Computed values

r2SCAN+rVV10 gives a vacuum-separated HfO2 (001) slab containing 6 cation planes and constructed from the non-centrosymmetric orthorhombic structure (space group Pca2_1) (polar c axis, 1 HCl adsorbed on each surface per 26 Å² cell, surfaces labeled by the as-cut polarization) (remark: not checked against measurements; the film left that phase as it relaxed, and what it became depends on the search) an average bond length d_avg of Cl coordinated to 2 metal atoms at the surface with positive polarization charge of 2.61 Å, an average Bader charge on Cl atoms bonded to 2 cations at the positively polarized surface of -0.66 e, an average bond length d_avg of O coordinated to 2 metal atoms at the surface with positive polarization charge of 1.98 Å, an average Bader charge on O atoms bonded to 2 cations at the positively polarized surface of -1.22 e, an average bond length d_avg of O coordinated to 3 metal atoms at the surface with positive polarization charge of 2.08 Å and an average Bader charge on O atoms bonded to 3 cations at the positively polarized surface of -1.29 e.